Relaxed structures from a DFT study of interstitial H in amorphous Sn-Zn oxide (Sn:Zn = 1:1)

They can include metastable forms and reference structures, such as a clean host or a free molecule. Learned potentials proposed many of the starting structures, and made any amorphous part.

A periodic cell (HO93Sn31Zn31, charge +1), relaxed in r2SCAN:
156
Lattice="12.4516 0 0 0 12.4516 0 0 0 12.4516" pbc="T T T"
O 4.625 7.153 0.09
O 7.182 4.833 0.211
Zn 8.893 7.712 0.315
O 2.095 3.923 0.404
Zn 5.559 8.995 0.409
Sn 4.063 11.955 0.42
Zn 11.918 8.33 0.542
Zn 2.126 9.704 0.454
O 10.213 9.09 0.654
O 6.056 11.33 0.69
O 10.18 6.258 0.838
O 3.668 1.448 0.897
O 9.418 3.153 0.92
Sn 5.916 6.001 1.187
O 7.099 7.74 1.185
O 11.998 4.404 1.333
O 0.533 6.802 1.293
O 7.189 1.584 1.436
O 0.733 0.75 1.513
Sn 0.727 2.785 1.505
O 4.664 4.36 1.519
Sn 7.701 11.928 1.7
O 9.679 12.128 2.103
Zn 2.092 7.158 2.308
O 8.132 9.983 2.286
O 2.3 9.066 2.414
O 5.324 9.388 2.361
Sn 10.209 10.127 2.395
O 12.224 10.313 2.361
O 3.592 11.649 2.377
Zn 8.878 3.935 2.603
Sn 11.452 6.086 2.553
Zn 3.177 1.013 2.952
Zn 0.208 12.072 2.968
O 2.176 2.909 3.06
O 5.84 6.628 3.102
Sn 6.952 8.551 3.136
Zn 10.339 1.197 3.176
O 11.886 2.495 3.183
O 7.005 4.103 3.184
O 11.189 7.966 3.202
O 2.972 5.844 3.292
Sn 6.725 2.02 3.416
Sn 3.87 4.023 3.389
O 4.728 2.194 3.498
O 9.989 5.099 3.503
Sn 3.801 9.949 3.476
O 6.922 12.445 3.529
Zn 0.411 9 3.778
O 8.825 2.227 3.881
O 1.57 0.415 4.204
O 8.124 7.262 4.181
O 12.435 5.506 4.317
O 11.268 0.006 4.351
Zn 11.267 3.943 4.447
O 9.821 9.898 4.392
Zn 0.892 2.211 4.521
Sn 6.834 5.624 4.593
O 4.422 8.394 4.692
Zn 9.89 7.915 4.755
O 1.562 7.748 4.908
O 6.698 9.679 4.923
O 4.815 5.003 4.952
Sn 3.39 6.698 5.092
O 3.291 10.975 5.136
Zn 7.12 11.571 5.266
O 0.089 10.159 5.391
O 6.732 2.187 5.454
Sn 10.645 11.175 5.711
Sn 1.318 11.734 5.835
Sn 8.612 2.708 5.881
O 8.097 4.642 5.86
O 3.412 2.653 5.95
O 10.569 2.958 5.976
Sn 0.344 6.551 6.087
O 0.742 3.058 6.179
O 2.159 5.504 6.194
O 10.983 7.426 6.256
H 2.877 1.381 6.41
Zn 5.108 2.008 6.391
O 6.579 6.679 6.406
Sn 5.873 8.593 6.387
O 8.747 11.794 6.436
O 5.668 12.385 6.555
O 2.612 0.518 6.921
O 4.106 7.252 6.913
O 12.091 12.219 6.936
Sn 3.985 11.414 7.072
Sn 2.423 3.824 7.197
Zn 8.505 5.669 7.378
Zn 0.069 9.543 7.406
O 10.447 9.883 7.351
O 1.994 10.498 7.367
Sn 11.763 3.429 7.573
O 12.242 5.359 7.62
O 4.673 9.649 7.557
O 8.27 2.023 7.741
Zn 2.915 8.581 7.678
Zn 5.274 5.969 7.768
O 1.073 7.853 7.782
O 7.318 9.28 7.785
Zn 6.796 0.778 8.04
Zn 10.348 7.976 8.064
O 4.132 4.474 8.212
O 9.909 4.511 8.296
Sn 8.791 10.797 8.257
O 5.205 1.843 8.495
O 8.723 7.046 8.557
Zn 11.689 0.432 8.711
O 1.171 3.338 8.669
O 10.957 2.239 8.979
O 3.595 11.539 9.117
Zn 1.618 11.338 9.222
O 7.284 11.827 9.209
Sn 9.03 3.017 9.327
O 7.062 4.187 9.301
O 10.136 11.923 9.323
Zn 11.233 5.684 9.367
O 0.232 9.967 9.429
O 5.651 6.965 9.468
Sn 7.454 8.273 9.595
Sn 5.177 3.495 9.663
O 11.446 7.56 9.7
O 3.102 8.474 9.748
Zn 3.953 0.838 9.768
O 0.83 0.507 9.942
Sn 0.944 8.055 9.941
O 9.065 9.572 9.863
Zn 4.21 10.031 10.244
Zn 1.261 2.587 10.378
Zn 10.936 10.262 10.384
O 3.32 2.498 10.514
Zn 7.539 5.477 10.708
O 1.972 6.378 10.7
Sn 3.971 6.772 10.664
O 6.172 9.558 10.717
O 8.482 1.732 10.82
O 9.122 4.256 10.963
O 11.938 4.931 11.02
Zn 9.722 0.211 11.124
O 4.469 4.844 11.054
Sn 6.755 11.452 11.109
O 5.025 12.425 11.116
O 7.921 7.226 11.191
O 5.803 2.675 11.514
O 0.859 8.792 11.825
O 11.263 11.668 11.794
Sn 0.47 0.222 11.994
O 0.166 2.237 11.955
O 2.127 11.605 12.127
Zn 1.037 5.463 12.167
O 3.96 9.952 12.236
O 8.362 11.783 12.168
Sn 7.658 2.844 12.347
Sn 3.939 3.203 12.398
Sn 10.545 4.525 12.352

A periodic cell (HO93Sn31Zn31, charge +1), relaxed in HSE06:
156
Lattice="12.4516 0 0 0 12.4516 0 0 0 12.4516" pbc="T T T"
O 4.646 7.148 0.072
O 7.176 4.834 0.212
Zn 8.896 7.71 0.317
O 2.105 3.911 0.418
Zn 5.547 8.999 0.419
Zn 2.122 9.716 0.442
Sn 4.068 11.955 0.424
Zn 11.922 8.345 0.59
O 10.203 9.09 0.701
O 6.056 11.333 0.695
O 10.188 6.252 0.846
O 3.695 1.447 0.889
O 9.401 3.176 0.907
Sn 5.923 6.011 1.176
O 7.099 7.743 1.192
O 11.991 4.381 1.334
O 0.531 6.785 1.305
O 7.194 1.602 1.446
O 0.715 0.754 1.508
Sn 0.732 2.777 1.502
O 4.665 4.375 1.494
Sn 7.685 11.942 1.705
O 9.656 12.136 2.106
Zn 2.077 7.168 2.329
O 8.116 10.005 2.311
O 2.299 9.075 2.417
O 5.319 9.377 2.374
Sn 10.189 10.159 2.404
O 12.195 10.313 2.372
O 3.612 11.646 2.377
Zn 8.867 3.945 2.602
Sn 11.464 6.066 2.554
Zn 3.198 1.015 2.949
O 2.192 2.91 3.048
Zn 0.202 12.074 2.971
O 5.844 6.618 3.084
Sn 6.95 8.553 3.132
Zn 10.329 1.2 3.203
O 11.903 2.484 3.186
O 7.001 4.105 3.2
O 11.208 7.931 3.205
Sn 3.877 4.041 3.348
O 2.968 5.845 3.293
Sn 6.725 2.033 3.425
O 6.925 0.015 3.529
O 4.736 2.223 3.491
O 10.001 5.092 3.49
Sn 3.795 9.941 3.474
Zn 0.381 8.996 3.793
O 8.816 2.241 3.896
O 1.567 0.399 4.212
O 8.103 7.263 4.177
O 12.432 5.499 4.323
Zn 11.27 3.931 4.438
O 9.843 9.885 4.388
O 11.244 12.433 4.351
Zn 0.922 2.211 4.516
Sn 6.812 5.632 4.588
Zn 9.897 7.894 4.737
O 4.405 8.381 4.683
O 4.8 5.002 4.923
O 1.557 7.726 4.91
O 6.683 9.669 4.919
Sn 3.381 6.689 5.09
O 3.295 10.965 5.129
Zn 7.111 11.565 5.266
O 0.096 10.163 5.395
O 6.733 2.187 5.457
Sn 10.65 11.158 5.717
Sn 1.321 11.727 5.837
Sn 8.597 2.737 5.882
O 8.07 4.655 5.858
O 3.398 2.619 6.007
O 10.546 2.982 5.98
Sn 0.342 6.539 6.082
O 0.734 3.057 6.177
O 2.157 5.497 6.197
O 10.995 7.421 6.253
H 2.881 1.376 6.438
Zn 5.114 2.011 6.414
O 6.549 6.686 6.385
Sn 5.861 8.588 6.373
O 8.752 11.761 6.439
O 5.664 12.38 6.571
O 2.614 0.491 6.915
O 4.092 7.249 6.897
O 12.095 12.206 6.926
Sn 3.984 11.404 7.06
Sn 2.413 3.825 7.199
Zn 8.513 5.663 7.383
Zn 0.083 9.533 7.406
O 10.453 9.882 7.354
O 1.999 10.495 7.357
O 4.665 9.643 7.526
Sn 11.757 3.43 7.557
O 12.237 5.347 7.605
O 8.273 2.051 7.737
Zn 2.911 8.571 7.684
Zn 5.25 5.98 7.773
O 1.074 7.842 7.794
O 7.297 9.284 7.791
Zn 6.817 0.775 8.049
Zn 10.349 7.968 8.067
O 4.132 4.458 8.207
O 9.91 4.518 8.299
Sn 8.789 10.783 8.254
O 5.237 1.854 8.513
O 8.702 7.063 8.538
Zn 11.677 0.438 8.698
O 1.164 3.343 8.657
O 10.947 2.248 8.95
O 3.61 11.535 9.103
Zn 1.629 11.347 9.201
O 7.307 11.827 9.225
Sn 9.032 3.036 9.326
O 7.061 4.188 9.316
O 10.13 11.917 9.314
Zn 11.27 5.669 9.376
O 0.252 9.962 9.429
O 5.634 6.972 9.472
Sn 7.452 8.278 9.588
Sn 5.181 3.505 9.666
O 11.467 7.549 9.689
Zn 4.002 0.832 9.761
O 3.103 8.468 9.758
O 9.065 9.567 9.848
O 0.823 0.496 9.94
Sn 0.947 8.06 9.95
Zn 4.215 10.027 10.241
Zn 1.286 2.553 10.35
Zn 10.954 10.285 10.358
O 3.338 2.489 10.514
Zn 7.559 5.483 10.715
O 1.979 6.398 10.715
Sn 3.97 6.771 10.665
O 6.18 9.565 10.711
O 8.492 1.768 10.822
O 9.144 4.274 10.954
O 4.448 4.84 11.039
O 11.938 4.924 11.042
Zn 9.707 0.212 11.114
Sn 6.756 11.443 11.112
O 5.034 12.408 11.125
O 7.917 7.243 11.181
O 5.804 2.694 11.517
O 0.843 8.791 11.832
O 11.27 11.689 11.779
Sn 0.474 0.226 11.993
O 0.208 2.227 11.952
O 2.13 11.625 12.146
Zn 1.043 5.452 12.171
O 3.96 9.966 12.235
O 8.338 11.815 12.172
Sn 7.651 2.848 12.349
Sn 3.939 3.198 12.389
Sn 10.541 4.535 12.358

A periodic cell (HO93Sn31Zn31, net moment 1 μB), relaxed in r2SCAN:
156
Lattice="12.4516 0 0 0 12.4516 0 0 0 12.4516" pbc="T T T"
O 4.629 7.137 0.081
O 7.112 4.844 0.216
Zn 2.238 9.554 0.346
Sn 4.029 11.932 0.298
O 2.061 3.92 0.363
Zn 8.892 7.703 0.353
Zn 5.54 8.976 0.413
O 6.024 11.373 0.637
Zn 12.001 8.448 0.674
O 10.226 9.068 0.726
O 3.617 1.405 0.823
O 9.404 3.164 0.929
O 10.107 6.221 0.917
Sn 5.848 5.966 1.25
O 7.074 7.721 1.177
O 11.984 4.417 1.343
O 0.503 6.814 1.337
O 7.202 1.602 1.426
O 0.751 0.726 1.535
Sn 0.715 2.795 1.506
O 4.607 4.332 1.61
Sn 7.674 11.939 1.671
O 9.661 12.152 2.098
O 2.47 8.884 2.185
O 3.43 11.57 2.201
O 8.115 10.002 2.278
O 5.355 9.448 2.356
Sn 10.182 10.169 2.415
O 12.228 10.271 2.38
Zn 1.967 7.071 2.535
Zn 8.884 3.943 2.613
Sn 11.42 6.078 2.583
Zn 3.199 0.938 2.858
O 2.18 2.826 2.999
Zn 0.263 12.023 3.011
O 5.829 6.67 3.133
Sn 6.952 8.54 3.122
Zn 10.34 1.202 3.191
O 11.902 2.48 3.188
O 7.012 4.13 3.168
O 11.222 7.954 3.268
Sn 6.729 2.041 3.409
O 4.736 2.11 3.419
O 2.939 5.725 3.414
Sn 3.759 9.93 3.416
O 6.864 0.012 3.458
Sn 3.84 3.913 3.612
O 9.997 5.064 3.557
O 8.806 2.214 3.894
Zn 0.335 9.081 3.924
O 8.162 7.242 4.132
O 1.636 0.323 4.231
H 1.958 10.016 4.172
O 11.293 0.018 4.342
O 12.442 5.462 4.327
O 9.851 9.918 4.399
Zn 0.982 2.183 4.478
Zn 11.275 3.893 4.484
Sn 6.874 5.642 4.603
O 4.374 8.404 4.711
O 1.525 7.7 4.796
Zn 9.876 7.942 4.764
O 6.796 9.588 4.943
O 4.251 11.171 4.93
O 4.916 5.085 5
Zn 6.315 11.49 4.995
Sn 3.455 6.677 5.127
O 6.629 2.22 5.446
O 0.028 10.318 5.492
O 3.43 2.987 5.572
Sn 10.588 11.249 5.738
Sn 8.543 2.669 5.895
O 8.116 4.63 5.855
O 10.519 2.934 6.007
Sn 1.236 12.01 6.03
O 0.712 3.048 6.129
Sn 0.341 6.53 6.077
Zn 4.82 1.829 6.243
O 11.006 7.444 6.232
O 2.169 5.564 6.267
O 6.652 6.695 6.449
Sn 5.906 8.599 6.433
O 8.85 11.923 6.533
O 5.677 12.43 6.632
O 2.783 0.601 6.856
O 4.175 7.261 6.946
O 2.16 10.41 6.926
Sn 3.958 11.415 7.017
O 12.015 12.422 7.003
Sn 2.419 3.771 7.107
Zn 8.528 5.697 7.349
Zn 0.15 9.605 7.38
O 10.492 9.926 7.387
Sn 11.744 3.416 7.575
O 12.214 5.35 7.616
Zn 2.944 8.588 7.633
O 4.727 9.683 7.628
O 1.092 7.88 7.738
O 8.231 2.071 7.776
Zn 5.313 5.919 7.776
O 7.364 9.295 7.804
Zn 6.769 0.828 8.019
Zn 10.384 8.039 8.017
O 4.097 4.445 8.181
O 9.882 4.534 8.314
Sn 8.814 10.86 8.258
O 5.125 1.844 8.447
O 8.799 7.066 8.537
O 1.185 3.281 8.616
Zn 11.692 0.492 8.82
O 10.939 2.297 9.039
O 3.492 11.471 9.096
O 7.308 11.886 9.209
O 7.003 4.18 9.331
Sn 8.997 3.054 9.353
Zn 11.159 5.725 9.36
O 0.34 10.006 9.378
O 10.17 11.936 9.386
O 5.689 6.916 9.501
Sn 7.546 8.282 9.595
Zn 3.898 0.816 9.657
Sn 5.116 3.456 9.657
O 11.469 7.603 9.653
O 3.116 8.432 9.709
Zn 1.706 11.295 9.793
Sn 0.962 8.036 9.907
O 9.107 9.611 9.863
O 0.804 0.57 10.012
Zn 4.346 9.954 10.053
Zn 10.982 10.268 10.348
Zn 1.268 2.606 10.388
O 3.305 2.471 10.523
Zn 7.423 5.5 10.736
O 1.964 6.384 10.72
Sn 3.976 6.748 10.66
O 6.232 9.556 10.675
O 8.486 1.742 10.844
O 9.062 4.281 10.995
O 11.893 4.999 11.03
O 5.007 12.422 11.013
O 4.433 4.82 11.052
Sn 6.751 11.471 11.079
Zn 9.716 0.206 11.158
O 8.007 7.217 11.175
O 5.78 2.668 11.528
O 0.826 8.815 11.78
O 11.264 11.633 11.83
O 2.077 11.559 11.923
O 0.11 2.262 11.992
Sn 0.425 0.252 12.05
O 4 9.94 12.096
Zn 1.005 5.501 12.2
O 8.355 11.758 12.166
Sn 7.641 2.871 12.344
Sn 3.929 3.209 12.435
Sn 10.518 4.541 12.363

A periodic cell (HO93Sn31Zn31, net moment 1 μB), relaxed in HSE06:
156
Lattice="12.4516 0 0 0 12.4516 0 0 0 12.4516" pbc="T T T"
O 4.62 7.104 0.113
O 7.109 4.827 0.199
Zn 8.902 7.686 0.32
Zn 5.545 8.932 0.349
Sn 4.014 11.94 0.296
O 2.09 3.896 0.359
Zn 2.132 9.653 0.436
Zn 11.919 8.282 0.578
O 6.014 11.502 0.626
O 10.221 9.079 0.684
O 3.656 1.402 0.82
O 10.228 6.267 0.849
O 9.411 3.206 0.906
O 7.112 7.68 1.178
O 12 4.397 1.339
Sn 5.88 5.951 1.26
O 0.575 6.774 1.293
O 7.248 1.632 1.435
O 0.752 0.747 1.505
Sn 0.737 2.794 1.5
O 4.612 4.343 1.602
Sn 7.687 11.971 1.67
O 9.671 12.163 2.133
O 8.122 10.024 2.239
O 3.429 11.57 2.196
Zn 2.149 7.096 2.306
O 5.409 9.422 2.283
O 2.341 9.004 2.37
Sn 10.191 10.179 2.36
O 12.204 10.318 2.395
Zn 8.913 3.949 2.618
Sn 11.508 6.054 2.566
Zn 3.256 0.947 2.869
O 2.214 2.853 2.981
Zn 0.237 12.062 2.973
O 5.843 6.688 3.125
Sn 7.002 8.536 3.085
O 11.947 2.477 3.2
O 7.034 4.154 3.163
O 11.249 7.921 3.2
Zn 10.371 1.201 3.254
Sn 3.859 9.937 3.348
O 6.88 0.043 3.448
Sn 6.753 2.068 3.4
O 4.765 2.151 3.422
O 2.928 5.779 3.386
O 10.065 5.07 3.513
Sn 3.854 3.95 3.581
Zn 0.338 9.033 3.846
O 8.828 2.233 3.902
O 8.175 7.24 4.115
O 1.632 0.322 4.186
O 0.03 5.518 4.346
O 9.852 9.888 4.339
O 11.334 0.027 4.441
Zn 1.061 2.219 4.47
Zn 11.331 3.915 4.48
Sn 6.864 5.662 4.592
Zn 9.925 7.9 4.715
O 4.337 8.432 4.67
O 6.765 9.585 4.895
O 4.218 11.182 4.851
O 4.89 5.107 4.96
O 1.566 7.855 5
Zn 6.341 11.508 4.985
Sn 3.413 6.719 5.103
O 6.672 2.249 5.429
O 0.006 10.275 5.46
O 3.43 2.966 5.595
Sn 10.528 11.178 5.719
O 8.116 4.655 5.833
Sn 8.568 2.715 5.888
H 2.067 9.561 5.93
Sn 1.062 12.022 5.923
O 10.534 2.979 6.004
O 0.72 3.05 6.13
Sn 0.364 6.568 6.099
Zn 4.909 1.933 6.249
O 11.036 7.477 6.242
O 2.175 5.578 6.262
O 6.647 6.708 6.413
Sn 5.909 8.601 6.398
O 8.8 11.849 6.519
O 5.632 0.013 6.593
O 2.171 10.232 6.636
O 2.595 0.434 6.842
O 4.202 7.253 6.9
Sn 3.935 11.417 6.898
Sn 2.425 3.795 7.101
O 11.945 12.27 7.056
Zn 8.515 5.687 7.356
Zn 0.02 9.561 7.411
O 10.426 9.881 7.373
O 4.686 9.699 7.514
Sn 11.757 3.442 7.565
O 12.224 5.368 7.608
O 8.242 2.082 7.752
Zn 5.317 5.918 7.766
O 1.13 7.92 7.816
Zn 3.045 8.475 7.803
O 7.302 9.303 7.817
Zn 6.778 0.816 7.996
Zn 10.326 7.999 8.041
O 4.117 4.427 8.168
O 9.891 4.551 8.306
Sn 8.778 10.839 8.264
O 5.129 1.84 8.431
O 8.725 7.072 8.536
O 1.19 3.308 8.6
Zn 11.638 0.499 8.819
O 10.928 2.313 8.995
O 3.395 11.429 8.974
O 7.289 11.884 9.219
Sn 8.999 3.073 9.333
O 7.005 4.163 9.33
Zn 11.209 5.714 9.368
O 0.308 10.017 9.376
O 10.127 11.916 9.38
O 5.658 6.94 9.487
Zn 3.883 0.778 9.582
Sn 7.483 8.283 9.595
Sn 5.117 3.441 9.654
O 11.467 7.602 9.663
O 3.136 8.47 9.793
Zn 1.651 11.329 9.789
Sn 0.953 8.066 9.934
O 9.055 9.598 9.858
O 0.762 0.593 10.005
Zn 4.271 10.061 10.167
Zn 1.289 2.603 10.365
Zn 10.94 10.28 10.366
O 3.327 2.437 10.509
Zn 7.458 5.487 10.726
O 1.975 6.41 10.704
Sn 3.984 6.741 10.684
O 6.2 9.563 10.737
O 8.499 1.779 10.833
O 4.916 12.256 10.925
O 9.103 4.302 10.97
O 4.426 4.8 11.04
O 11.923 4.964 11.021
Zn 9.695 0.228 11.145
Sn 6.743 11.474 11.089
O 7.958 7.227 11.166
O 5.789 2.641 11.52
O 0.803 8.827 11.798
O 11.249 11.674 11.819
O 2.049 11.594 11.916
Sn 0.401 0.286 12.033
O 0.126 2.283 11.986
Zn 1.046 5.454 12.149
O 3.94 9.941 12.198
O 8.341 11.776 12.166
Sn 7.653 2.876 12.336
Sn 10.546 4.543 12.349
Sn 3.95 3.197 12.422

A periodic cell (HO93Sn31Zn31, charge -1), relaxed in r2SCAN:
156
Lattice="12.4516 0 0 0 12.4516 0 0 0 12.4516" pbc="T T T"
O 4.591 7.138 0.103
O 7.113 4.86 0.215
Zn 2.268 9.529 0.286
Sn 4.025 11.94 0.291
O 2.058 3.935 0.381
Zn 8.891 7.717 0.379
Zn 5.468 9.003 0.5
O 6.022 11.352 0.638
O 3.612 1.419 0.817
Zn 12.063 8.533 0.796
O 10.231 9.061 0.766
O 9.393 3.177 0.937
O 10.099 6.221 0.95
Sn 5.853 5.983 1.247
O 7.045 7.755 1.181
O 11.976 4.396 1.345
O 0.518 6.788 1.298
O 7.192 1.607 1.416
O 0.732 0.712 1.528
Sn 0.716 2.781 1.508
O 4.601 4.353 1.61
Sn 7.666 11.939 1.669
O 2.557 8.799 2.055
O 9.652 12.161 2.087
Zn 2.174 6.986 2.243
O 3.422 11.584 2.182
O 8.104 10.014 2.295
O 12.236 10.228 2.345
O 5.314 9.492 2.422
Sn 10.18 10.189 2.432
Zn 8.894 3.971 2.624
Sn 11.475 6.071 2.594
Zn 3.211 0.94 2.858
O 2.181 2.82 3.001
Zn 0.319 11.963 2.994
O 5.809 6.675 3.127
Sn 6.919 8.566 3.144
Zn 10.352 1.19 3.197
O 11.904 2.469 3.195
O 7.015 4.143 3.164
O 11.289 7.93 3.291
O 4.744 2.125 3.404
Sn 6.738 2.053 3.401
O 2.901 5.719 3.412
O 6.88 0.029 3.459
Sn 3.642 9.935 3.452
Sn 3.835 3.921 3.617
O 10.024 5.075 3.563
O 8.818 2.224 3.891
Zn 0.44 9.066 3.946
O 8.147 7.239 4.117
H 1.992 10.161 4.099
O 1.633 0.331 4.228
O 0.014 5.436 4.346
O 11.295 12.396 4.288
O 9.849 9.887 4.401
Zn 0.979 2.169 4.484
Zn 11.281 3.886 4.488
Sn 6.852 5.655 4.603
Zn 9.893 7.907 4.736
O 4.381 8.393 4.722
O 4.892 5.099 4.996
O 1.538 7.723 4.965
O 6.822 9.585 4.97
O 4.304 11.165 4.954
Zn 6.293 11.488 4.977
Sn 3.393 6.7 5.13
O 6.633 2.241 5.435
O 0.011 10.288 5.523
O 3.444 2.969 5.572
Sn 10.596 11.225 5.735
O 8.113 4.64 5.844
Sn 8.543 2.679 5.892
O 10.52 2.929 6.011
Sn 1.243 11.96 6.006
O 0.713 3.038 6.132
Sn 0.332 6.509 6.097
Zn 4.836 1.814 6.237
O 10.961 7.375 6.246
O 2.166 5.531 6.285
Sn 5.876 8.601 6.425
O 6.636 6.697 6.453
O 8.872 11.925 6.532
O 5.697 0.001 6.657
O 2.769 0.583 6.842
O 4.149 7.263 6.958
O 2.169 10.396 6.956
Sn 3.975 11.418 7
O 12.02 12.435 6.968
Sn 2.429 3.745 7.107
Zn 8.531 5.71 7.332
Zn 0.144 9.587 7.392
O 10.478 9.906 7.393
Sn 11.751 3.404 7.578
O 12.221 5.334 7.646
Zn 2.913 8.586 7.629
O 4.729 9.684 7.654
O 8.229 2.084 7.774
Zn 5.293 5.929 7.775
O 1.067 7.864 7.791
O 7.365 9.288 7.803
Zn 6.773 0.84 8.042
Zn 10.37 8.027 8.018
O 4.095 4.444 8.187
O 9.875 4.534 8.306
Sn 8.808 10.853 8.251
O 5.13 1.861 8.462
O 1.194 3.259 8.615
O 8.786 7.051 8.555
Zn 11.691 0.479 8.789
O 10.935 2.291 9.038
O 3.511 11.489 9.093
O 7.322 11.894 9.219
O 7.005 4.186 9.339
Sn 8.995 3.062 9.352
Zn 11.143 5.726 9.361
O 0.332 10.017 9.376
O 10.17 11.934 9.373
O 5.684 6.91 9.514
Sn 7.547 8.286 9.6
Zn 3.915 0.823 9.664
Sn 5.116 3.471 9.665
O 11.44 7.603 9.666
O 3.106 8.436 9.718
Zn 1.718 11.298 9.765
Sn 0.935 8.041 9.924
O 9.104 9.616 9.87
O 0.791 0.561 9.996
Zn 4.37 9.941 9.993
Zn 10.979 10.262 10.349
Zn 1.276 2.58 10.38
O 3.306 2.477 10.529
O 6.235 9.56 10.635
Zn 7.428 5.517 10.731
O 1.952 6.392 10.728
Sn 3.965 6.762 10.665
O 8.486 1.753 10.844
O 5.031 0.009 11.031
O 9.058 4.289 10.998
O 11.871 4.984 11.027
Zn 9.706 0.203 11.139
O 4.418 4.832 11.056
Sn 6.745 11.457 11.081
O 8.011 7.23 11.191
O 5.778 2.693 11.536
O 0.788 8.843 11.776
O 11.254 11.635 11.824
O 2.086 11.572 11.897
Sn 0.424 0.24 12.039
O 0.135 2.253 11.986
O 4.022 9.962 12.045
Zn 0.981 5.486 12.176
O 8.347 11.768 12.163
Sn 7.64 2.882 12.344
Sn 3.923 3.223 12.44
Sn 10.502 4.562 12.378

A periodic cell (HO93Sn31Zn31, charge -1), relaxed in HSE06:
156
Lattice="12.4516 0 0 0 12.4516 0 0 0 12.4516" pbc="T T T"
O 4.604 7.125 0.094
O 7.108 4.858 0.222
Zn 2.265 9.538 0.283
Sn 4.036 11.938 0.296
O 2.068 3.922 0.394
Zn 8.888 7.714 0.377
Zn 5.451 8.997 0.516
O 6.027 11.352 0.639
O 3.641 1.417 0.809
Zn 12.053 8.53 0.818
O 10.217 9.063 0.801
O 9.379 3.196 0.923
O 10.115 6.219 0.942
Sn 5.853 5.983 1.245
O 7.043 7.75 1.19
O 11.97 4.374 1.343
O 0.516 6.769 1.307
O 7.202 1.622 1.424
O 0.733 0.713 1.524
Sn 0.722 2.773 1.506
O 4.597 4.362 1.602
Sn 7.655 11.945 1.672
O 2.565 8.8 2.051
O 9.632 12.159 2.091
O 3.446 11.584 2.183
Zn 2.169 6.992 2.252
O 8.091 10.027 2.316
O 5.312 9.479 2.433
Sn 10.164 10.205 2.442
O 12.21 10.228 2.361
Zn 8.879 3.979 2.619
Sn 11.484 6.055 2.589
Zn 3.225 0.945 2.845
O 2.19 2.819 2.994
Zn 0.307 11.966 2.998
O 5.815 6.668 3.115
Sn 6.918 8.563 3.141
Zn 10.338 1.187 3.217
O 11.915 2.457 3.191
O 7.011 4.144 3.184
O 11.297 7.9 3.287
O 4.751 2.148 3.403
Sn 6.739 2.062 3.405
O 2.897 5.715 3.419
O 6.874 0.045 3.452
O 10.034 5.069 3.541
Sn 3.64 9.928 3.452
Sn 3.834 3.928 3.61
O 8.81 2.234 3.904
Zn 0.411 9.056 3.96
O 8.128 7.238 4.119
H 2.003 10.168 4.099
O 1.62 0.319 4.239
O 0.006 5.436 4.349
O 11.267 12.375 4.29
O 9.867 9.875 4.401
Zn 0.994 2.165 4.479
Zn 11.282 3.878 4.472
Sn 6.833 5.665 4.602
Zn 9.898 7.889 4.722
O 4.367 8.379 4.712
O 4.881 5.105 4.976
O 1.532 7.711 4.971
O 6.802 9.574 4.962
O 4.302 11.146 4.956
Zn 6.279 11.486 4.963
Sn 3.382 6.699 5.129
O 6.64 2.24 5.434
O 0.018 10.289 5.526
O 3.443 2.981 5.581
Sn 10.605 11.205 5.743
O 8.09 4.658 5.842
Sn 8.533 2.713 5.89
O 10.503 2.958 6.011
Sn 1.247 11.947 6.006
O 0.708 3.037 6.128
Sn 0.327 6.502 6.091
O 10.971 7.37 6.246
Zn 4.842 1.828 6.253
O 2.159 5.533 6.286
O 6.608 6.706 6.439
Sn 5.865 8.599 6.413
O 8.893 11.896 6.547
O 5.686 0.001 6.658
O 2.77 0.561 6.828
O 4.134 7.265 6.943
O 2.167 10.401 6.963
Sn 3.975 11.412 6.99
O 12.031 12.418 6.961
Sn 2.42 3.755 7.098
Zn 8.532 5.709 7.34
Zn 0.155 9.581 7.4
O 10.492 9.9 7.403
Sn 11.75 3.403 7.559
O 12.216 5.321 7.629
Zn 2.91 8.583 7.639
O 4.724 9.681 7.626
O 8.232 2.109 7.764
Zn 5.263 5.942 7.781
O 1.068 7.859 7.81
O 7.351 9.296 7.808
Zn 6.791 0.832 8.034
Zn 10.375 8.018 8.026
O 4.093 4.425 8.181
O 9.871 4.544 8.313
Sn 8.816 10.842 8.257
O 5.156 1.87 8.474
O 8.765 7.07 8.543
O 1.194 3.26 8.595
Zn 11.682 0.486 8.776
O 10.926 2.302 9.004
O 3.527 11.489 9.084
O 7.346 11.898 9.231
Sn 8.993 3.079 9.348
O 7.001 4.183 9.354
Zn 11.179 5.705 9.37
O 0.349 10.011 9.39
O 10.172 11.93 9.373
O 5.656 6.913 9.517
Sn 7.548 8.299 9.593
Zn 3.96 0.818 9.664
Sn 5.115 3.478 9.668
O 11.461 7.584 9.663
O 3.107 8.431 9.733
Zn 1.729 11.31 9.755
Sn 0.939 8.045 9.934
O 9.107 9.614 9.864
O 0.784 0.554 9.995
Zn 4.368 9.938 9.998
Zn 10.996 10.285 10.341
Zn 1.3 2.556 10.355
O 3.324 2.472 10.533
O 6.242 9.573 10.62
Zn 7.442 5.52 10.739
O 1.958 6.407 10.74
Sn 3.962 6.758 10.67
O 8.497 1.787 10.843
O 9.072 4.303 10.992
O 4.399 4.827 11.046
O 11.873 4.963 11.043
O 5.045 12.448 11.043
Zn 9.698 0.208 11.134
Sn 6.749 11.451 11.08
O 7.992 7.249 11.182
O 5.779 2.712 11.54
O 0.781 8.832 11.788
O 11.265 11.66 11.819
O 2.096 11.591 11.902
Sn 0.436 0.244 12.038
O 0.173 2.242 11.987
O 4.024 9.971 12.049
Zn 0.986 5.47 12.177
O 8.328 11.799 12.164
Sn 7.635 2.885 12.343
Sn 3.926 3.222 12.439
Sn 10.499 4.565 12.381
